Computed values

Q: What does r2SCAN meta-GGA give for a neutral Ru-on-Cu antisite defect (Ru<sub>Cu</sub>) in Ru<sub>2</sub>NiCu [P4/mmm, tetragonal] (36-atom cell, from the pure elements)?
A: The ΔE<sub>f</sub> is -0.22 eV.

Task: estimate the SOGGA result for a neutral Mg monovacancy (V<sub>Mg</sub>) (site 3 of 4) in ordered Mg<sub>0.8</sub>Cd<sub>0.2</sub>Te [Cm, monoclinic] (30-atom cell, from the pure elements).
Answer: ΔE<sub>f</sub> 3.90 eV

Q: What does DFT-LDA give for a neutral S-on-In antisite defect (S<sub>In</sub>) (4-fold site) in ordered In<sub>0.75</sub>Ga<sub>0.25</sub>Te<sub>0.75</sub>S<sub>0.25</sub> [Cm, monoclinic] (32-atom cell, from the pure elements) (remark: doubtful: it includes the strain energy of another functional's geometry)?
A: The ΔE<sub>f</sub> is 1.86 eV.

Task: estimate the DFT (PBEsol) result for a neutral Sn vacancy (next to 3 Ge and 1 Sn) in Sn2Ge2Si3 [Cm] (42-atom cell, from the pure elements) (remark: doubtful).
Answer: ΔE<sub>f</sub> 1.39 eV

Q: What does MACE-MPA-0 (machine-learned potential) give for a neutral Te-on-Mn antisite defect (Te<sub>Mn</sub>) in a sheet of TaMnTe<sub>2</sub> (32-atom cell, from the pure elements)?
A: The ΔE<sub>f</sub> is 1.39 eV.

Q: What does DFT-LDA give for a neutral Li interstitial defect (Li<sub>i</sub>) in ZrSnS<sub>3</sub>Te [P3m1, trigonal] (24-atom cell, from the pure elements) (remark: doubtful: it includes the strain energy of another functional's geometry)?
A: The ΔE<sub>f</sub> is -1.86 eV.

Q: What does vdW-DF2 give for a neutral H interstitial defect (H<sub>i</sub>) in Cs<sub>2</sub>TiP<sub>2</sub> [Ibam, orthorhombic] (30-atom cell, from the pure elements) (remark: doubtful: it includes the strain energy of another functional's geometry)?
A: The ΔE<sub>f</sub> is 0.68 eV.

Task: estimate the HSE06 hybrid DFT result for a neutral P interstitial (P<sub>i</sub>) in La<sub>6</sub>AsP<sub>2</sub>Te<sub>3</sub> [P-1, triclinic] (36-atom cell, from the pure elements) (remark: doubtful: it includes the strain energy of another functional's geometry).
Answer: ΔE<sub>f</sub> 1.36 eV

Task: estimate the r2SCAN+rVV10 result for a neutral Cr vacancy in Ti4CrPd3 [P4/mmm] (32-atom cell, from the pure elements).
Answer: ΔE<sub>f</sub> 1.37 eV

Task: estimate the PET-OMat-S (machine-learned potential) result for a neutral Nb monovacancy (V<sub>Nb</sub>) in TiNb<sub>2</sub>Sb [P4<sub>2</sub>/mmc, tetragonal] (32-atom cell, from the pure elements).
Answer: ΔE<sub>f</sub> 1.66 eV

Q: What does r2SCAN+rVV10 give for a neutral Mo vacancy (next to 2 S, 2 Se and 2 Te) in Mo3S3Se2Te [P1] (36-atom cell, from the pure elements) (remark: doubtful: it includes the strain energy of another functional's geometry)?
A: The ΔE<sub>f</sub> is 5.31 eV.

Task: estimate the BEEF-vdW result for a neutral Ca-on-Cu antisite defect (Ca<sub>Cu</sub>) (4-fold site) in Ca<sub>2</sub>Cu<sub>3</sub>ZnGe<sub>4</sub> [P-4m2, tetragonal] (30-atom cell, from the pure elements) (remark: doubtful: it includes the strain energy of another functional's geometry).
Answer: ΔE<sub>f</sub> 1.23 eV